Computed values

Compound, Symmetry, Method, Result
Ba2Th3Pd5P5, P3m1, DFT-r2SCAN, formation energy -1.29 eV/atom
lithium scandium oxide, I41/amd, DFT-r2SCAN, static dielectric constant 23.1